Bi1 Br2 H1 (space group P63/mmc, no. 194) by CAM-B3LYP => calculated lowest direct band-gap energy E_dir 3.917 eV
Ge5 S2 Sn1 Te4 (space group Cm, no. 8) by HISS+SOC => calculated lowest direct band-gap energy E_dir 0.775 eV